Simulation summary

1. InBP2 (space group R3m, #160), -1.2% (0001) biaxial strain: PBE near-Fermi-level density of states (DOS, window half-width ≈ 0.2 eV) 0.131 states/eV per atom
2. Al2PAs (space group C2, #5): PET-MAD-S 1.6 (machine-learned potential) shear modulus (VRH average) 43.43 GPa, E_Hill 108.7 GPa, VRH Poisson's ratio 0.251, H_V (empirical estimate) 6.557 GPa, longitudinal acoustic velocity (polycrystalline average) 6.538 km s⁻¹, shear sound speed (polycrystalline) 3.768 km s⁻¹
3. SiC (space group Amm2), +1% biaxial strain in the (001) plane: PET-OMAD-S (machine-learned potential) strain energy E_s 2.356 meV/atom, average in-plane stress (tensile positive) 3.466 GPa
4. ErGdFe4 (space group P-3m1, #164): PBE+U formation energy per atom -0.06 eV atom⁻¹
5. InGaPSb (space group I-4m2, #119): PET-OMAD-S (machine-learned potential) energy relative to the ordered Pmm2 structure 5.994 meV/atom
6. HfTi3S8 (space group Cm, #8): GFN1-xTB (tight binding) (remark: doubtful: it relaxed to a cell whose proportions differ from the given one's by over 8%; without LO-TO splitting) highest phonon wavenumber at q = 0 (without LO–TO splitting) 438 1/cm
7. PbGe9 (space group C2, #5): PW91 electronic density of states at the Fermi level N(E_F) 0.358 states/eV per atom
8. SnGa2O4 (space group Ama2): PBE0@PBE calculated minimum direct energy gap 4.836 eV